Calculated properties

K3SeO4H (#215)
functional: MACE-MPA-0 (machine-learned potential)
enthalpy of formation: -1.26 eV/atom

AgCrTe4 (#10)
functional: HSE
remark: not the ground state
enthalpy of formation: -0.20 eV/atom

BaMgOPo (P63mc), +1% biaxial strain in the (0001) plane
functional: HISS+SOC
cell volume per atom: 28.7 Å³ per atom

CaF2-type CoSi2, under biaxial strain of +1% in the (001) plane
functional: r²SCAN
mass per unit volume: 5.051 g/cm3
average nearest-neighbor distance: 2.308 angstrom
minimum first-shell distance around Co: 2.308 angstrom
maximum distance from Co to its first-shell neighbors: 2.308 angstrom
ε⊥ (normal to the (001) plane): -1.170 %
experiment: unstrained CoSi2 (CaF2 type, Fm-3m): density = 4.92 g/cm³

La2Fe2Al2C (C2/m), +1.6% biaxial strain in the (001) plane, other dimensions held
functional: HSE
DOS near EF (about ±0.2 eV): 0.347 states/eV per atom
ΔE vs. the undeformed cell: 5.520 meV atom⁻¹
mean in-plane stress σ∥ (positive = tensile): 2.708 GPa

Zn2Mg2S3Te (#156)
functional: r²SCAN
cell volume per atom: 23.4 Å³ per atom

HgAg2GeTe4 (#121)
functional: optPBE-vdW
cell volume per atom: 33.8 Å³ per atom

Ca3AsIBr2 (#123)
functional: GGA-PBEsol
computed VBM–CBM gap: 1.29 eV

TiCdSeO6 (#149)
functional: MACE-MPA-0 (machine-learned potential)
lowest optical-branch frequency at the BZ center (negative for an imaginary mode): 105.2 cm^-1

Al2Ga2SbAs3 (Pmm2), +1.5% biaxial strain in the (001) plane
functional: r²SCAN
cell volume per atom: 24.7 Å³ per atom

B4N3P (#8)
functional: PET-MAD-S 1.6 (machine-learned potential)
K0: 274 GPa

K2Li2PtO4 (C2/m), -0.5% uniaxial strain along [001]
functional: r²SCAN
lowest optical-branch frequency at the BZ center (negative for an imaginary mode): 91.39 cm^-1

Li2RaSiSe4 (I-42m)
functional: r²SCAN
cell volume per atom: 26.3 Å³ per atom

MnSr2SeO6 (#87)
functional: HSE
remark: not the ground state
DOS near EF (about ±0.2 eV): 0.029 states/eV per atom
degree of spin polarisation around EF: 99.40 %
max. atomic spin moment ms: 2.962 Bohr magnetons

polar orthorhombic ZrO2, (010) plane strained biaxially by +1%, remaining dimensions unchanged
functional: rVV10
computed VBM–CBM gap: 3.85 eV
experiment: ZrO2 (phase not stated): band gap = 5.8 eV (gate oxide)

Ir3Mn3Mo3Si2Ge (#44)
functional: r²SCAN+rVV10
remark: doubtful
net magnetic moment μ: 0.52 μB per atom